Simulation summary

Compound; Space group; System; Theory; Ionization energy [eV]
Tl2BaO2; R-3m; (0001) facet; r2SCAN+U+rVV10; 5.06